Computed values

| crystal | space group | method | calculated Eg^dir (with SOC) [eV] | measured |
|---|---|---|---|---|
| SnMgAsP | I212121 | r²SCAN+rVV10 | 1.35 | - |
| LaNI | C2/m | r²SCAN+rVV10 | 0.96 | - |
| CuI | P-3m1 | r²SCAN+rVV10 | 1.86 | CuI (F-43m): band gap = 3.0 eV |
| VTaO5 | Pnma | r2SCAN | 2.57 | - |
| C5H4AgN2O6Re | P21/c | r²SCAN+rVV10 | 1.57 | - |
| BaTe3 | P-421m | r²SCAN+rVV10 | 1.00 | - |
| TaIn2KCl8 | P-1 | r²SCAN+rVV10 | 1.06 | - |
| AsTeBr | P3m1 | r²SCAN+rVV10 | 1.00 | - |
| Hf3CeO8 | P-1 | r2SCAN | 2.30 | - |
| HfTeS4 | C2/m | r²SCAN+rVV10 | 1.03 | - |
| SbOF | Pnma | r²SCAN+rVV10 | 3.27 | - |
| Sn2ZnBeAs4 | I-4 | r2SCAN | 0.69 | - |
| SnHgCsS3 | C2/m | r²SCAN+rVV10 | 1.71 | - |
| SnGe2I6 | C2/m | r²SCAN+rVV10 | 1.84 | - |